Computed values

Task: estimate the DD-RSH-CAM result for interstitial H (H_i) in S4Sc2Zn thiospinel (remark: further charges may be stable).
Answer: transition level above valence band (+1/-1) 2.00 eV and transition level below conduction band (+1/-1) 0.03 eV

Task: estimate the DD-RSH-CAM result for C substituting for O (C_O) in MgO6P2 (space group C2/c) (on the 8f position with (x, y, z) = (0.08, 0.11, 0.15)).
Answer: transition level above valence band (+2/+1) 3.16 eV, transition level below conduction band (+2/+1) 7.53 eV, transition level above valence band (+1/0) 4.09 eV, transition level below conduction band (+1/0) 6.60 eV, transition level above valence band (0/-1) 6.19 eV and transition level below conduction band (0/-1) 4.50 eV